Simulation summary

Calculations on randomly distributed substitutional Cu on Mo sites in molybdenum (space group Im-3m, cubic) (c = 3.0/100 per lattice site) with LDA on PBEsol geometries yield an electronic density of states at the Fermi energy, N(EF) of 0.59 states/(eV atom).
Calculations on Mo(N(CH3)2)4 + Al(CH3)3 → Mo(N(CH3)2)3(CH3) + Al(N(CH3)2)(CH3)2 (gas phase) with PBE0-D3(BJ)//ωB97X-D3(BJ) (remark: not checked against measurements; the saddle lies below the separated products) yield a singlet TS enthalpy relative to isolated reactants (T = 298 K) of 2.4 kJ mol⁻¹.
With r2SCAN+rVV10, we obtain for the band of the symmetric Al-N stretch of N bonded to two Al and two C (mixed with the motion of the slab's own bonds; one mode per cell) at the reacting site after the step SiMe3* → SiMe2* + Me* (earlier: SiMe3(NMe2) dissociates at its bond to NMe2) on bare Al(111) (1.1 nm² cell) (remark: such values missed their lab check in r2SCAN+rVV10; the product may have lower forms) a harm. freq. of 349 cm⁻¹ and a harmonic band position after H → D exchange of 317 cm⁻¹.
Calculations on Ga vacancy point defect near the junction of GaN(0001) and Al0.25Ga0.75N lattice-coherent with it in the plane (4.2 Å into Al0.25Ga0.75N from interface 1, Ga-face (0001) GaN against Al0.25Ga0.75N, site bonded to 4 N) with hybrid DFT (HSE06) (remark: one site in one model; this method missed its lab check) yield a spacing of the (q/q−1) and (q+1/q) charge transition levels, U_eff = ε(q/q−1) − ε(q+1/q), at q = -1 of 0.36 eV and a spacing of the (q/q−1) and (q+1/q) charge transition levels, U_eff = ε(q/q−1) − ε(q+1/q), at q = -2 of 0.41 eV.
Calculations on mode I cleavage on (110) in vanadium nitride (space group Fm-3m, cubic) (both surfaces V–N terminated, initial interplanar distance 1.45 Å at the cleavage plane) with PBEsol on rescaled r2SCAN geometries (remark: not checked against measurements; may be of another magnetic state; in r2SCAN the structure is unstable, or nearly so, even before it's strained) yield a peak cohesive stress in unrelaxed cleavage, approximated by the stress at r2SCAN's peak-stress opening of 42.5 GPa.
Calculations on the exit-channel complex of the gas-phase In(CH3)Cl2 + Al(CH3)3 → In(CH3)2Cl + Al(CH3)2Cl ligand exchange (spin multiplicity 1) with ωB97X-D3(BJ) yield a r_Al–Cl (bond formed during the reaction) of 2.29 Å and a Mayer bond order for the aluminum–chlorine bond established in the course of the reaction of 0.67.
With DD-r2SCAN + one-dimensional multiphonon theory with HSE06 coupling, we obtain for the Mg_Hf–V_O complex in HZO (space group Pc, monoclinic) (O site, 2 Hf + 1 Zr neighbours at a mean 2.11 Å, net moment 1 μB at charge -1 and 0 μB at charge -2, metastable form at charge -2) (remark: such values missed their lab check badly, and real capture can be far faster) a direct multiphonon electron capture cross-section at 300 K, charge state -1 of 2e-16 cm².
With RPBE, we obtain for Co/Ni(100), single adatom at a close-packed step an energy change for attachment to the step from the lower terrace, relative to the terrace site of -0.337 eV.
Calculations on an O atom (bonded to 2 Ga and 2 Zn; 3.25 Å from the defect) at an O vacancy (charge +2; the missing O was bonded to 1 Ga and 3 Zn; nearest metals Zn at 1.7 Å, Ga at 2.3 Å, Ga at 2.6 Å, Zn at 2.8 Å and Zn at 2.8 Å) in amorphous multicomponent oxide with In, Ga and Zn cations in a mole ratio of 1:3:6 with DFT (r2SCAN) (remark: such values missed their lab check; a learned potential made the glass; includes a lasting rearrangement of the glass) yield a ¹⁷O quadrupolar coupling constant C_Q of -2.41 MHz and an EFG tensor asymmetry of 0.33.
Calculations on the band of the Si-O stretch of O bonded to Hf and Si (mixed with the Si-O stretch of OH bonded to Si; the higher in wavenumber of 2 such; one mode per cell) at the reacting site after the step O-H* + (O)2Hf(C5H5)(NMe2)* → (O)3Hf(C5H5)* + HNMe2 (earlier: HfCp(NMe2)3 binds at O-H and loses NMe2 as HNMe2, then the grafted group loses NMe2 as HNMe2 to another O-H) on amorphous SiO2 with 4.1 OH per nm² (1.5 nm² cell) with rev-vdW-DF2 (remark: one small patch, and a learned potential made the glass; the product may have lower forms) yield an average length of the stretching bonds of 1.629 Å.
Calculations on a surface Co atom (bonded to 7 Si, and to P of the adsorbate; 0.2 Å below the adsorbate-free surface's top heavy atom) beside intact adsorbed PCl3 on Si-terminated bare CoSi2(111) surface (outermost trilayer Si-Co-Si) (at a coverage of 0.91/nm²) with r2SCAN ΔSCF on r2SCAN+rVV10 geometries (remark: its lab check passed, but had no case like this; its calibration, in a metal, may not carry over; at best metastable, as a reacted form is lower) yield a Co 2p3/2 core-level binding energy relative to EF (calibrated against one experimental peak) of 778.74 eV.
Calculations on an O atom (of a hydroxyl; neighbours Zn at 1.95 Å (which has 4 O), Zn at 2.00 Å (4 O); H at 0.983 Å; 0.98 Å from the defect) at interstitial H (charge +1; as a hydroxyl; nearest metals Zn at 2.4 Å, Zn at 2.6 Å, Zn at 3.1 Å, Ga at 3.1 Å and Zn at 3.1 Å) in amorphous Ga-Zn oxide (Ga:Zn = 1:5) with LAK with a full core hole on r2SCAN geometries (remark: such values missed their lab check; a learned potential made the glass) yield a ΔE_onset (O K-edge XAS, relative to the same atom without the defect) of 1.75 eV and a defect-induced shift of the same atom's O K-edge absorption centroid of 0.78 eV.
Calculations on the Ge-N bond-breaking reaction in wet etching of an oxidized germanium nitride surface (modeled as the cluster GeF3-NH2) by aqueous HF (microsolvated by 3 extra waters, 1 mol/L etchant, associative route) with B3LYP-D4/C-PCM (remark: this method missed its lab check) yield a Gibbs free energy increase at 25 °C between the two points that define the ωB97M-V barrier of 92.6 kJ mol⁻¹.
With hybrid DFT (HSE06), we obtain for the C_Ge–S_Ge complex in diamond-cubic germanium (at the measured lattice, charge +1, spin 1/2, about C3v symmetry, nucleus: Ge with 4 Ge at 2.44 to 2.46 Å, 3.52 Å from the atom with the most spin, mean of 3 alike) an atomic spin population (Voronoi partitioning) of 0.037 electrons, a s-projected spin magnetization within the atom's PAW sphere of 0.004 electrons, an integrated p spin density inside the atomic PAW sphere of 0.021 electrons and an integrated d spin density inside the atomic PAW sphere of 0.001 electrons.
With rev-vdW-DF2, we obtain for Si2H6 adsorbed on the Ru(0001) surface precovered with 11.8 × 10^14 F atoms/cm² (surface cell area 1.02 nm²) (remark: it may split as it lands) a shortest adsorbate-to-substrate Si–Ru bond distance of 2.50 Å, a shortest adsorbate-to-substrate H–Ru bond distance of 1.70 Å, a longest silicon-hydrogen bond length in the adsorbate of 1.73 Å and a d(Si–Si) in the adsorbate of 2.35 Å.
Calculations on Ta(HI)(NH)I4/ε-TaN(10-11) (N-terminated surface) with RPBE//rev-vdW-DF2 (remark: the same calculation in rev-vdW-DF2 missed its lab check; some starts fell apart, so it may be short-lived) yield a formation energy relative to Ta(s), HI(g), NH3(g) and H2(g) of -4.11 eV.
Calculations on the 108 O atoms in amorphous In-Ga oxide (In:Ga = 3:1) (defect-free, quenched sample 6) with DFT (r2SCAN) (remark: not checked against measurements; a learned potential made the glass) yield an initial-state O 1s core-electron binding energy (CEBE) relative to the mean of all O atoms, averaged across the 23 with bonds to 2 In and 1 Ga of -0.04 eV, an initial-state O 1s core-electron binding energy (CEBE) relative to the mean of all O atoms, averaged across the 8 with bonds to 2 In and 2 Ga of 0.19 eV, a mean initial-state O 1s BE shift of the 19 atoms with 3 In nearest neighbors (vs. the overall O mean) of -0.27 eV, an initial-state O 1s core-electron binding energy (CEBE) relative to the mean of all O atoms, averaged across the 21 with bonds to 3 In and 1 Ga of 0.12 eV, a mean initial-state O 1s BE shift of the 27 atoms with 4 In nearest neighbors (vs. the overall O mean) of 0.02 eV and an initial-state O 1s core-electron binding energy (CEBE) relative to the mean of all O atoms, averaged across the 8 with bonds to 1 In and 2 Ga of 0.20 eV.
With r2SCAN on r2SCAN+rVV10 geometries, we obtain for a surface Ti atom (bonded to 4 O, and to N of the adsorbate; 0.9 Å below the adsorbate-free surface's top heavy atom) beside the adsorbed product of the step Hf(NMe2)3* → Hf(NMe2)2* + NMe2* (earlier: Hf(NMe2)4 dissociates at its bond to NMe2) on clean (101)-oriented anatase-type TiO2 surface (at a coverage of 0.86/nm²) (remark: the product may have lower forms; less sure, as electrons probably drifted into a level that the hole pulls down) a final-state Bader charge of Ti, including the core-hole charge of 1.98 e.
Calculations on Hf-N cleavage by aqueous HF2⁻ etchant on surface-oxidized Hf nitride (surface cluster model Hf(OH)3-NH2) (3 additional explicit water molecules, 1 M etchant, pathway in which the metal first binds the incoming group) with ωB97M-V/C-PCM//B3LYP-D4 (remark: this method missed its lab check; includes the metal's uptake of water; the metal may hold too few waters) yield a relative Gibbs energy of the pre-reactive complex (25 °C, separated reactants as zero) of -124.4 kJ mol⁻¹, a first transition-state free energy referenced to the reactants at infinite separation (hafnium–fluorine bond formation, 25 °C) of -88.4 kJ mol⁻¹, a G_rel of the 1st intermediate (intact bond, new metal-bound group other than H2O, T = 25 °C, referenced to separated reactants) of -170.1 kJ mol⁻¹, a G(TS2) − ΣG(isolated reactants) for the Hf–F bond-forming step at 25 °C of -137.3 kJ mol⁻¹, a relative free energy of the bond-intact second intermediate bearing a new non-aqua ligand on the metal (25 °C, sum of isolated reactants set to zero) of -210.3 kJ mol⁻¹ and a Gibbs free energy of TS3 (Hf-N bond cleavage) relative to the separated reactants at 25 °C of -145.3 kJ mol⁻¹.
With r2SCAN+rVV10, we obtain for a 4-atom In cluster on bare C54-TiSi2(001) (lowest-energy flat-lying configuration) (remark: the thin slab distorts; the surface is metastable, as it has a lower form) a minimum intra-cluster In-In bond length of 2.94 Å, a d_min(Si_surf) of 2.66 Å, a Σq_Bader over the cluster atoms of 0.05 e, a Σm_Hirshfeld over the cluster atoms (spin only) of 0.0 μB and an E_adh (vs. isolated cluster at its as-adsorbed geometry, positive if bound) of 7.15 eV.
Calculations on the reactant complex of the gas-phase ligand exchange Rh(CH3)Cl2 + Al(CH3)3 → Rh(CH3)2Cl + Al(CH3)2Cl (triplet) with PBE0-D3(BJ)//ωB97X-D3(BJ) (remark: not checked against measurements) yield a ΔH(298 K) relative to separated reactants of -61.1 kJ mol⁻¹.
With PBEsol at r2SCAN's lattice, we obtain for Be on In's site next to a vacancy of P in zinc-blende InP (space group F-43m) (charge +2, C3v symmetry) (remark: the defect has a further local mode, which wasn't calculated; further local modes may be missing) an average distance between the defect Be and its 3 neighbouring P atoms in a supercell of 64 lattice sites sampled at a single k-point of 2.168 Å.
With LDA on r2SCAN+rVV10 geometries, we obtain for a polar o-phase (Pca21) Hf0.5Zr0.5O2 (001) film with 6 layers of metal ions and vacuum on both sides (polar axis c, Hf and Zr in alternate planes, 1×2 cell, with 2 × (OH⁻ added on the positive face and H⁺ added on the negative face), doped with 1 La for Hf and 1 F for O per 53 Å² cell, dopants in the outermost cation layer at the polarization's positive face) (remark: the same calculation in r2SCAN+rVV10 missed its lab check; includes a lasting rearrangement of the host with the dopants in the middle; includes a rearrangement of a face with the dopants in the middle) a La segregation energy with respect to the middle of the slab (negative values favour segregation) of -1.258 eV per La.
Calculations on gaseous As(SMe)3 (name: tris(methanethiolato)arsine) with binary-encounter-Bethe (BEB) theory on Hartree-Fock orbitals with an ωB97M-V threshold (remark: not checked against measurements) yield a total EI cross section (70 eV) of 23.4 Å², a total EI cross section (100 eV) of 22.1 Å², a total EI cross section (200 eV) of 16.7 Å², a total EI cross section (500 eV) of 9.46 Å² and a total EI cross section (1000 eV) of 5.64 Å².
With DFT (LDA), we obtain for an antiparallel bilayer of H-WTe2 on ZrS2 in AbC AcA stacking (sites labeled bottom to top, uppercase for anions and lowercase for cations, strained to the same lattice parameter) (remark: not checked against measurements; rough, as the gap is nearly or fully closed) an interlayer gap Δz between the interfacial atomic planes of 2.958 Å, an electrostatic potential step Δφ across the slab (vacuum above minus below) of 557.2 mV, a rigid-layer shear mode frequency of 21.7 cm⁻¹ and a LB mode frequency (rigid-layer approximation) of 39.1 cm⁻¹.
Calculations on an O atom (bonded to 1 In and 3 Zn at 1.95 to 2.23 Å) in amorphous In-Ga-Zn oxide (In:Ga:Zn = 2:1:2) (defect-free, quenched sample 5) with r2SCAN with semicore states (remark: such values missed their lab check; a learned potential made the glass) yield a ¹⁷O quadrupolar coupling constant C_Q of 2.90 MHz.
With transition-state theory on rev-vdW-DF2//r2SCAN+rVV10, we obtain for the etch step (*N)3SiF + FNO(g) → (*N)2SiF2 + *N(NO) (FNO breaking the Si-N back bond) on amorphous Si3N4 with 4.3 × 10¹⁴ F/cm² and 4.3 × 10¹⁴ NH/cm² (at the Si atom initially bonded to one F (1.58 Å) and three N (1.73, 1.77, 1.80 Å), 1.77 Å bond cleaved, 1.16 nm² surface cell) (remark: r2SCAN+rVV10 missed its lab check on barriers; a lower path may exist; its edge-sharing tetrahedra may be unusually reactive; one patch of a glass that a learned potential made; one site of one small amorphous model; the saddle may be that of another motion; the surface is metastable, as it has a lower form) a log10 of the reaction rate per free site in s⁻¹ from the gas phase at 1 Torr and 25 °C of -2.1, a log10 of the reaction rate per free site in s⁻¹ from the gas phase at 1 Torr and 250 °C of -0.9, a log10 of the reaction rate per free site in s⁻¹ from the gas phase at 1 Torr and 600 °C of 0.0, a log₁₀[k(25 °C)/s⁻¹] for reaction from the adsorbed complex of 2.2, a log₁₀[k(250 °C)/s⁻¹] for reaction from the adsorbed complex of 6.1 and a log₁₀[k(600 °C)/s⁻¹] for reaction from the adsorbed complex of 8.1.
Calculations on the Ge_Al–Zn_Al complex in α-alumina (space group R-3c, rhombohedral) (charge +1, spin 1/2, about C1 symmetry, nucleus: O with 3 Al at 1.86 to 1.95 Å and 1 Zn at 1.92 Å, 3.93 Å from the atom with the most spin) with hybrid DFT (HSE06) yield a principal component of A(¹⁷O) with the smallest absolute value of 5.38 MHz, a principal component of A(¹⁷O) with the second-largest magnitude of 5.43 MHz, a largest-magnitude principal value of the ¹⁷O hyperfine tensor of -79.9 MHz and a core correction A1c to the ¹⁷O Fermi-contact hyperfine coupling of 23.7 MHz.
With one-shot HSE06 on r2SCAN+rVV10 orbitals and geometries, we obtain for a free-standing (111) film of 5 cation layers cut from cubic (fluorite, Fm-3m) CeO2 (at -2% biaxial strain, bare) (remark: not checked against measurements; one-shot gaps come out too wide in this compound; the k-mesh can miss a band edge) an electron affinity from the bulk CBM, averaged over both surfaces of 2.91 eV.
Calculations on the ligand transfer F* + Hhfac → hfac* + HF, which hands hfac to the added Ga atom (originally bonded to 6 F) on GaF3(01-12) with a single extra GaF3 formula unit (2.01 nm² surface cell) with r2SCAN+rVV10 (remark: not checked against measurements) yield an E_ads before reaction (negative = bound) of -1.19 eV and an energy of the separated products relative to the separated reactants, in the most stable surface configuration found of -0.55 eV.
Calculations on the gas-phase ligand scrambling SiH2F2 + SiH4 → 2 SiH3F with ωB97M-V//ωB97X-D3(BJ) (remark: not checked against measurements) yield an enthalpy of reaction at 298 K of 27.4 kJ mol⁻¹, a ΔG of reaction at 100 °C and 1 bar of 23.7 kJ mol⁻¹, a ΔG of reaction at 200 °C and 1 bar of 22.8 kJ mol⁻¹, a ΔG of reaction at 300 °C and 1 bar of 21.9 kJ mol⁻¹ and a ΔG of reaction at 400 °C and 1 bar of 21.1 kJ mol⁻¹.
With rev-vdW-DF2//r2SCAN+rVV10, we obtain for the ligand transfer F* + Zn(CH3)2 → CH3* + ZnF(CH3), which hands CH3 to a top In atom (originally bonded to 3 O and 3 F) on fluorinated (111) surface of cubic bixbyite In2O3, 3.4 F atoms/nm² (1.78 nm² surface cell) (remark: not checked against measurements; the reagent may bind far more strongly at the surface's O) an E_ads before reaction (negative = bound) of -0.56 eV.